Simulation summary

Crystal  Symmetry  Theory  Remark  Electron effective mass [m_e]
ordered Si0.5Ge0.5S2  P21  SCAN+rVV10  -  0.93
AlBa2O3Br  P4/nmm  r2SCAN+D3(BJ)  -  0.67
MgCaSe2  R3m  TASK  -  0.73
Hf2ZrS4Se2  Cm  rev-vdW-DF2  doubtful  0.56
pyrochlore Lu2Zr2O7  Fd-3m  PBEsol  -  0.54
GaPdZrLi  F-43m  TPSS  -  1.15
Au2MgSiSSe3  Cm  r2SCAN  -  0.24
Cs2AgIrCl6  P-3m1  mBJ  doubtful  2.33
ordered Ba0.5Sr0.5LuSe3  Cm  r2SCAN  doubtful  1.79
SnB2O3F2  P31m  vdW-DF2  -  1.11
ZrInNaF6  P312  HSE06  doubtful  1.00
PbOsTaLi  F-43m  MS2  -  0.47
Zn3SnSe3Te  P3m1  r2SCAN  -  0.85
ordered Rb0.5K0.5ZnSb  P-3m1  WC  -  0.05
Al3GaIn2P6  P-4m2  r2SCAN  doubtful  0.40
CaSiSeO6  P312  SOGGA11  -  0.96
Cs2CdSnI6  Fm-3m  PBEsol  -  0.18
RhCsSe2  R-3m  vdW-DF3-opt2  -  0.29
Rb4Ta3NbO12  Im-3m  r2SCAN  -  0.43
WAg3O3F3  R3  HSE06  -  0.64
InAgGeO4  I-4  TASK  -  0.35
CdSc2O4  P-42m  LDA  -  0.47
ordered Mg0.2Zn0.8Te  I-4m2  MS-PBEl  -  0.11
TlRbS5  Cm  PBEsol  -  0.98
W2MoS3Se3  Cm  rVV10  doubtful  0.62
GaBiO2S  P4mm  r2SCAN+D3(BJ)  -  0.31
CuCsS  Cmcm  MS-PBEl  -  0.57
CdPbSe2  R3m  MS-PBEl  -  0.27
CuAgBi2O4  C2/m  PBEsol  -  0.33
Al2S2Te  I41md  PBEsol  -  0.38
SrCaNF  R3m  r2SCAN  -  0.38
Sr2SiGeN4  I-4  r2SCAN+D3(BJ)  doubtful  1.36